First-principles data

With r²SCAN, we obtain for Ca₃Fe₂CuO₆ (C2/m, No. 12) a total magnetic moment per atom of 0.58 μB per atom.